DFT results

PBEsol on HSE06 geometries run on beta-silicon carbide, Cu_Si defect, 3C polytype, charge -2, spin 1/2, about C1 symmetry, nucleus: C with 3 Si at 1.80 to 1.82 Å and 1 Cu at 2.04 Å, 2.04 Å from the atom with the most spin finished: ¹³C isotropic hyperfine parameter a_iso = 10.9 MHz, dipolar ¹³C hyperfine coupling constant T (A∥ = a_iso + 2T) = 8.00 MHz, Voronoi spin population of the atom = 0.088 electrons
HSE06 run on C (Fd-3m), B on C's site next to B on C's site, charge -1, spin 1/2, about D3d symmetry, nucleus: C with 4 C at 1.54 Å, 4.95 Å from the atom with the most spin, mean of 6 alike finished: ¹³C isotropic hyperfine parameter a_iso = 1.75 MHz, dipolar ¹³C hyperfine coupling constant T (A∥ = a_iso + 2T) = 0.53 MHz, Voronoi spin population of the atom = 0.003 electrons, atomic p spin population ρ_p (PAW sphere) = 0.002 electrons